Formula, System, Theory, Remark, Result
the 180° domain wall on (010) in polar orthorhombic (Pca21) ZrO2, "with the tetragonal pattern reversed and the polar layers shifted by half a cell, strained across the polar axis by -3% along a and 0% along b", r2SCAN+rVV10, -, "average length of the bonds formed by Zr within a ferroelectric domain 2.146 Å; avg. Zr bond length, DW region 2.173 Å"
a (001) superlattice of anatase TiO2 and ZrO2, "2 and 2 cation planes in turn, stress-free, space group P21/m", r2SCAN+rVV10, not checked against measurements, mean Zr–X distance (X = bonded atom) 2.076 Å; shortest bond distance involving zirconium 2.033 Å; ECN of Zr 5.8; largest zirconium shift from the ideal position 0.22 Å; mean Ti–X distance (X = bonded atom) 1.946 Å; shortest bond distance involving titanium 1.841 Å